First-principles data

Q: What does DFT-PBEsol give for ZrTiSiGe (Pm, monoclinic)?
A: The density of states within about 0.2 eV of the Fermi level is 0.276 states/eV per atom.

Task: estimate the r²SCAN+rVV10 result for Pt2Bi (P4/nmm) (+1% biaxial strain in the (100) plane).
Answer: density of states within about 0.2 eV of the Fermi level 0.459 states/eV per atom

Q: What does LAK give for WTaGe2Si2 (P4mm, tetragonal)?
A: The density of states within about 0.2 eV of the Fermi level is 0.207 states/eV per atom.

Task: estimate the DFT-PBE result for ordered PdGe0.5Si0.5 (P4/mmm, tetragonal).
Answer: density of states within about 0.2 eV of the Fermi level 0.499 states/eV per atom

Task: estimate the DFT (LDA) result for Ga2NP (R-3m, rhombohedral) (on the lattice of Al2NP).
Answer: density of states within about 0.2 eV of the Fermi level 0.247 states/eV per atom and mean Fermi velocity 9.336 10⁵ m/s

Task: estimate the DFT-r2SCAN result for Mg2Al5 (I4/mmm, tetragonal).
Answer: density of states within about 0.2 eV of the Fermi level 0.369 states/eV per atom

Q: What does MS2 give for VPt2Se4Te2 (P-3m1, trigonal) (at 2 GPa)?
A: The density of states within about 0.2 eV of the Fermi level is 0.326 states/eV per atom, the spin polarisation near the Fermi level is 47.21 % and the largest spin moment on one atom is 1.759 μB.

Q: What does DFT-PBE give for B1-molybdenum mononitride?
A: The density of states within about 0.2 eV of the Fermi level is 0.858 states/eV per atom and the mean Fermi velocity is 5.973 10⁵ m/s.

Q: What does vdW-DF-C09 give for YHf2Zr (P-6m2, hexagonal) (at 0.5 GPa)?
A: The density of states within about 0.2 eV of the Fermi level is 0.905 states/eV per atom and the mean Fermi velocity is 2.704 10⁵ m/s.

Q: What does WC give for MoVS3Se (P3m1) (-3.6% biaxial strain in the (0001) plane)?
A: The density of states within about 0.2 eV of the Fermi level is 0.510 states/eV per atom and the largest spin moment on one atom is 0.001 μB.

Task: estimate the vdW-DF-C09 result for Sr2TiTaO6 (P4/mmm) (+1.5% shear strain between [110] and [001]).
Answer: density of states within about 0.2 eV of the Fermi level 0.197 states/eV per atom, energy relative to the unstrained cell 0.761 meV/atom and shear stress 1.325 GPa

Task: estimate the DFT-PBE result for Au (Im-3m).
Answer: density of states within about 0.2 eV of the Fermi level 0.292 states/eV per atom and mean Fermi velocity 13.75 10⁵ m/s